PET-OMat-S (machine-learned potential) gives a neutral Ti-site vacancy in TiN in No. 139 (under +3.6% of biaxial strain in the (001) plane, 32-atom cell, Ti-rich) a formation energy of 3.6 eV.
DFT-r2SCAN predicts that a neutral Al-site vacancy in TiNi₂Al in No. 225 (32-atom cell, from the pure elements) (remark: doubtful: it includes the strain energy of another functional's geometry) has a formation energy of 3.6 eV.